Computed values

| compound | symmetry | system | method | remark | result |
|---|---|---|---|---|---|
| hexagonal La2O3 | P-3m1 | Hf on La's site next to a vacancy of O, charge -3, spin 1, on the O site with 4 La at a mean 2.39 Å, about Cs symmetry, nucleus: O with 4 La at 2.35 to 2.48 Å, 5.91 Å from the atom with the most spin | r²SCAN on HSE06 geometries | the ground state is unsure; in a test radical the isotropic part was over 25% off the all-electron value | ¹⁷O Fermi contact term -3.14 MHz; anisotropic ¹⁷O hyperfine coupling constant b (A∥ = a + 2b) -0.28 MHz |
| freestanding (100)-oriented ZrO₂ thin film 6 cation layers thick, cut from the ferroelectric orthorhombic Pca2_1 phase | - | c-polar, 1×2 surface cell (51 Å²), clean faces, 1 La_Zr + 1 F_O, both at the second cation layer | r²SCAN+rVV10 | not checked against measurements | distance between the closest pair of La and F atoms 2.36 Å; average bond vector change in regions remote from the dopants 0.02 Å |